Simulation summary

1. Mg2Pd2Sn in Immm: r²SCAN real part of the dielectric function at 633 nm -3.6, imaginary part of the dielectric function at 633 nm 9.7
2. Cl6TlV in R-3: r2SCAN+rVV10 electron effective mass 1.90 mₑ
3. P6ScY5 in C2/m: r²SCAN Y 4d PDOS per atom integrated over occupied states 2.0, Sc 3d PDOS per atom integrated over occupied states 1.7, P 3p PDOS per atom integrated over occupied states 4.0, occupied P 3p band centre relative to EF -2.24 eV
4. C3ClO3Tc in I-43m: r2SCAN+rVV10 magnitude of e²qQ/h at the Cl site 10.4 MHz, highest ν_NQR(Cl) 5.21 MHz